Task: estimate the G0W0 with spin-orbit coupling result for RbTlBi2S4 in R-3m, rhombohedral.
Answer: calculated energy gap 1.04 eV

Task: estimate the PBE result for Ca3Cd4 in I4/mmm, tetragonal.
Answer: density 4.92 g/cm³, energy above the convex hull of competing phases 18 meV per atom, E_coh 1.58 eV/atom and Fermi-level density of states 0.51 per eV per atom